Calculated properties

1. Na2TaSBr5 in I4mm: DFT-r2SCAN lowest zone-centre optic mode frequency (negative when imaginary) -56.00 cm-1, orientationally averaged electronic relative permittivity εr,∞ 3.448, direction-averaged n(0) 1.857
2. InTi2C in No. 194: DFT-r2SCAN lowest zone-centre optic mode frequency (negative when imaginary) 67.22 cm-1
3. AuNa3S2 in No. 167: DFT-r2SCAN lowest zone-centre optic mode frequency (negative when imaginary) 57.81 cm-1, orientationally averaged electronic relative permittivity εr,∞ 3.995, direction-averaged n(0) 1.999, birefringence n∥ − n⊥ relative to the optic axis 0.392
4. MgZn4O5 in I-4: r2SCAN+D3(BJ)-ATM lowest zone-centre optic mode frequency (negative when imaginary) 135.0 cm-1, orientationally averaged electronic relative permittivity εr,∞ 3.942, direction-averaged n(0) 1.986
5. PtSr2H4 in No. 139, +2% (001) biaxial strain, out-of-plane dimension fixed: LDA+SOC lowest zone-centre optic mode frequency (negative when imaginary) 83.31 cm-1
6. VMoGe4 in C2/m: HISS lowest zone-centre optic mode frequency (negative when imaginary) 143.8 cm-1
7. Hf2ZrSSe5 in Cm, +1% biaxial strain in the (001) plane: MACE-MPA-0+D3(BJ) (machine-learned potential) lowest zone-centre optic mode frequency (negative when imaginary) 53.67 cm-1
8. NiNbVO6 in P1: DFT-r2SCAN lowest zone-centre optic mode frequency (negative when imaginary) 61.80 cm-1
9. Zn2STe in No. 156, +3% [11-20] uniaxial strain, lateral dimensions fixed: DFT-HSE06 lowest zone-centre optic mode frequency (negative when imaginary) 37.80 cm-1
10. LaAuSe2 in C2/m, on the lattice of LaAuS2: DFT-PBEsol lowest zone-centre optic mode frequency (negative when imaginary) -29.39 cm-1
11. AlGa3N2P2 in No. 160: PET-OMat-S (machine-learned potential) lowest zone-centre optic mode frequency (negative when imaginary) 69.97 cm-1
12. W5Nb2 in No. 166: HSE12s (remark: doubtful: differences from other cells or methods may come from unequal k-meshes, smearings or other settings) lowest zone-centre optic mode frequency (negative when imaginary) 146.7 cm-1